r²SCAN molecular dynamics predicts that the recoil ejection of ZnCl from the surface of initially bare wurtzite ZnO(10-10), then modified (O replaced by 2 Cl: 0.7 per nm²) (kick along the outward normal to the group ZnCl as a whole with ligands that it shared with its neighbours, which has 2 Zn-O, 1 Zn-Cl and 1 Cl-Zn bonds to the surface and whose Zn lies 1.71 Å below the highest atom, 1.34 nm² cell at 0 K) (remark: not checked against measurements; may be off, as the trajectory didn't conserve energy well) has an estimated final outward KE of escaped ZnCl2 following a recoil of 7.225 eV of 0.17 eV.